DFT results

formula  space group  case  method  remark  result
zinc-blende GaP  -  P-on-Ga antisite (P_Ga), charge +1, spin 1/2, about C3v symmetry, nucleus: Ga with 4 P at 2.36 to 2.37 Å, 9.86 Å from the atom with the most spin, mean of 3 alike  r2SCAN on HSE06 geometries  the isotropic part lacks core polarization; in a test radical the isotropic part was over 25% off the all-electron value  A_iso(⁶⁹Ga) 18.6 MHz; ⁶⁹Ga anisotropic hyperfine parameter b (A∥ = a + 2b) 0.83 MHz
a-In-Ga-O (cation ratio In:Ga = 1:1)  -  Ga atom (neighbours O at 1.84, 1.90 and 1.91 Å; nearest metal In at 3.06 Å; 2.83 Å from the defect) with the most spin in its sphere at an O vacancy holding one H (charge 0; as H on metal; the missing O was bonded to 1 In and 2 Ga; nearest metals Ga at 1.8 Å, In at 2.1 Å, Ga at 2.8 Å, In at 3.5 Å and Ga at 3.7 Å)  r²SCAN  a learned potential made the glass; it may ionize in a larger cell; this form is never the stable one in HSE06  s-projected atomic spin population (PAW sphere) 0.177 electrons; np↑ − np↓ within the atomic PAW sphere 0.130 electrons; nd↑ − nd↓ in the atom's PAW sphere -0.004 electrons
Ta(CH3OH)(CH3O)4(NH)* dissociation into Ta(CH3O)4(NH)* + CH3OH* on the nitrogen-terminated (10-11) surface of ε-TaN  -  -  RPBE//rev-vdW-DF2  this method puts whole depositions too far uphill  energy of reaction with all species adsorbed separately -1.32 eV
reaction Ni(Me-amd)2* → Ni(CH3NC(CH3)NCH2)(Me-amd)* + H* on Al/Ni-terminated NiAl(110) precovered with 1.8 CH3CH(CH2)CH3 per nm²  -  1.64 nm² cell, Me-amd: N,N'-dimethylacetamidinate  harmonic transition-state theory on r2SCAN+rVV10//rev-vdW-DF2  the same calculation in rev-vdW-DF2 missed its lab check on clean surfaces' barriers; may be too fast, as any rise to the separated fragments isn't counted  log10(kf/s⁻¹) at 200 °C 6.2; log10(kf/s⁻¹) at 300 °C 7.4; log10(kf/s⁻¹) at 400 °C 8.2; base-10 logarithm of the reaction probability per incident gas molecule at 300 °C, if not blocked by the layer 0.0
MgO  Fm-3m  Ga–vacancy defect pair (Ga_Mg–V_Mg), charge 0, spin 1/2, about Cs symmetry, nucleus: Mg with 6 O at 2.01 to 2.23 Å, 2.23 Å from the atom with the most spin  PBEsol on HSE06 geometries  HSE06, which gave the structure, may spread the hole too far; the isotropic part lacks core polarization  ²⁵Mg Fermi contact term a_iso 2.70 MHz; anisotropic ²⁵Mg hyperfine coupling constant b (A∥ = a + 2b) -0.49 MHz
hexagonal La2O3  P-3m1  Mn on La's site, charge 0, spin 2, about C1 symmetry, nucleus: O with 1 Mn at 1.93 Å and 3 La at 2.40 to 2.43 Å, 1.93 Å from the atom with the most spin  r2SCAN on HSE06 geometries  in a test radical the isotropic part was over 25% off the all-electron value  ¹⁷O A_iso -1.72 MHz; ¹⁷O anisotropic HFCC A_aniso (A∥ = A_iso + 2A_aniso) 1.99 MHz
gaseous Zr(C15H27N2)(C7H7) (C15H27N2 has SMILES CC(C)(C)c1nc(C(C)(C)C)c(C(C)(C)C)[n-]1, C7H7 has SMILES C1=CC=C[CH-]C=C1)  -  from the crystal with space group P21/c, Z = 4 per primitive cell  r2SCAN on an unrelaxed geometry taken from a crystal  -  energy gap E(S = 1) − E(S = 0) 181 kJ/mol
the reaction AlBrI* → AlI* + Br* on Al-terminated D023-ZrAl3(110)  -  -  r2SCAN+rVV10//rev-vdW-DF2  this method puts whole depositions too far uphill  energy of reaction with all species adsorbed separately 0.04 eV